Computed values

At the GGA-PBEsol level, the Al_i defect in cubic BN (charge state +3) shows a d(Al–N) to the closest N atom of 1.74 Å, a radial force constant of the shortest Al–N pair of 24.3 eV/Å², an Al–N distance (2nd to 4th nearest N atoms) of 1.75 Å and a k_stretch(Al–N) for the 2nd–4th closest N atoms to Al of 21.6 eV/Å².
According to ωB97M-V/C-PCM//B3LYP-D4 with no outer waters and a literature proton hydration energy, the aqueous half-reaction [MnO4]⁻ + e⁻ ⇌ [MnO4]²⁻ (remark: the same calculation in ωB97M-V/SMD missed its lab check) has a standard-state reduction potential referenced to SHE of 0.57 V.
According to GGA-PBEsol, the band of the O-C stretch of CH3 bonded to O (mixed with the skeletal bend at Si bonded to C, two O and Si; 3 modes per cell) at the reacting site after the step Si-H* + Si(nPr)(OMe)3 → Si-Si(nPr)(OMe)2* + MeOH on H/Si(100)-(2×1) at 1 ML coverage (one H on each dimerized Si) (cell area 1.2 nm²) (remark: the product may have lower forms) has an intensity-weighted ⟨ν̃_harm⟩ of 1077 cm-1.
At the ωB97M-V//PBE0-D3(BJ) level, the gas-phase reaction AlCl2(OMe) → AlHCl2 + HCHO (remark: not checked against measurements) shows a reaction enthalpy at 298 K of 211.6 kJ mol⁻¹, a ΔG_rxn at 298 K and 1 bar of 169 kJ mol⁻¹, a ΔG_rxn at 500 K and 1 bar of 138 kJ mol⁻¹ and a ΔG_rxn at 700 K and 1 bar of 107 kJ mol⁻¹.
At the transition-state theory on optB88-vdW//r2SCAN+rVV10 level, the reaction HfCp(NMe2)3 → Hf(C5H5)(NMe2)2* + NMe2* (HfCp(NMe2)3 = (cyclopentadienyl)tris(dimethylamido)hafnium) at a full inhibitor layer of ethanethiol (bound by EtSH → C2H5S* + ½ H2; 6.1 per nm²), less one molecule per cell, on bare W(110) surface (1.48 nm² supercell, gas pressure 10 Pa) (remark: not checked against measurements; from a constrained structure, not a true saddle; the final products' energy is unknown; the inhibitors move aside, over an unknown barrier; with estimated vibrations) shows a common logarithm of the net per-site reaction rate in s⁻¹ at 150 °C, competition from other reactions ignored of -40.3, a common logarithm of the net per-site reaction rate in s⁻¹ at 250 °C, competition from other reactions ignored of -34.0 and a common logarithm of the net per-site reaction rate in s⁻¹ at 350 °C, competition from other reactions ignored of -29.6.
According to optB88-vdW on rev-vdW-DF2 geometries, an ordered monolayer of the silanetriol C12H25F3O3Si (O-H* + R-Si(OH)3 → O-Si(OH)2R* + H2O, R = 12,12,12-trifluorododecyl) on SiO2(0001) (α-quartz, 9.7 geminal SiOH/nm²) (4.87 × 10¹⁴ molecules/cm², 1 per cell) (remark: this kind of calculation missed its lab check; such changes were mostly too negative; the silanes aren't cross-linked; includes a rearrangement of the surface) has a work function change upon coating (vacuum level shift, no band bending) of 0.38 eV.
At the a mean-field microkinetic model on optB88-vdW//rev-vdW-DF2 (worse than guessing on published processes) level, ruthenium deposition on Ru(0001) via successive (η6-PhEt)Ru(η4-butadiene) and HCHO thermal ALD half-cycles (doses: 10 Pa for 2 s then 100 Pa for 10 s, with 5 s purges, PhEt: ethylbenzene) (remark: this model missed its lab check; the precursor already loosens a ligand as it lands; the model has no sink for the precursor's carbon, so any that stays limits growth; no growth of Ru, with solid C favoured; that may be false, as this functional puts deposition too far uphill) shows a net GPC (Ru, 200 °C) of 0.00 atoms/nm² and a net GPC (Ru, 400 °C) of 0.00 atoms/nm².
According to r2SCAN (VASP), Te on Ge's site at the coherent twin boundary on (111) in Ge (Fd-3m) (charge 0) (remark: the charge may not stay on the guest) has a relaxation volume Ω_rel in the bulk-like region distant from the fault of 21.5 Å³.
At the rev-vdW-DF2 level, substitutional Al at a site 1.4 Å below the Mo(100) surface shows a Δz of Al from the topmost clean-surface atoms (positive outward) of -1.31 Å, an Al off-centering distance of 0.13 Å, a nearest-neighbor Al–Mo distance of 2.83 Å, a partial charge on Al from Bader analysis of 0.65 e and a maximum host-atom displacement Δr_max of 0.52 Å.
According to HSE, the Ru_Al defect in sapphire (Al2O3) (spin-polarized, total moment 0 μB at charge state -1 and 1 μB at charge state -2) (remark: one charge is never the lowest (negative U); such barriers missed their lab check, and real ones can be far lower) has an electron capture barrier E_b (classical, CCD, initial charge state q = -1) of 0.30 eV.
According to r2SCAN+rVV10//rev-vdW-DF2, the reaction Sc(CH3CH(CH2)CH3)Cp2* → ScCp2* + CH3CH(CH2)CH3* on Al/Sc-terminated Al3Sc(111) (remark: this method puts whole depositions too far uphill; a pose with a barely broken bond is lower) has an energy change of the surface reaction, each species adsorbed on its own of -0.67 eV.
According to rev-vdW-DF2//r2SCAN+rVV10, the reaction HfCp(NMe2)3 → Hf(C5H5)(NMe2)2* + NMe2* (dissociative adsorption) on clean (100) surface of TiN (1.16 nm² surface cell) (remark: not checked against measurements; its electronic state is in doubt) has a ΔE_ads before reaction (negative if bound) of -1.65 eV and a product energy referenced to the separated reactants of -2.26 eV.